With DFT (PBEsol), we obtain for a Pb_{Sn} center (next to 6 Sn) in Ba₃Sn₈Bi in P3m1 (Pb doping level: 12.5%) an average DOS within approximately ±0.4 eV of the Fermi level of 0.519 states/eV per atom.